Compound, Space group, Functional, Result
Zr₂TiPd₃Zn₆, "Imm2, No. 44", HSE06, energy of formation -0.51 eV per atom
Hg₂GeTe₄, "I4̄, No. 82", r²SCAN+SOC, energy of formation -0.17 eV per atom
SiSTe, "R3̄m, No. 166", r²SCAN+D3(BJ), energy of formation -0.19 eV per atom
V₃Ru, "Immm, No. 71", PET-MAD-S 1.6 (machine-learned potential), lowest optical phonon at the zone centre (negative if imaginary) 187.4 cm⁻¹